At the rVV10 level, Bi5SbSe3Te3 in P3m1 shows an elastic stiffness constant C44 of 25.82 GPa and an isotropic Poisson ratio (VRH) of 0.265.

According to PET-OMAD-S (machine-learned potential), HfWCN in P3m1, #156 has an elastic stiffness constant C44 of 137.2 GPa, an isotropic Poisson ratio (VRH) of 0.249, a speed of sound (longitudinal, polycrystalline) of 5.945 km/s, an isotropic aggregate VS of 3.437 km/s and a Debye characteristic temperature from elastic data of 510.0 K.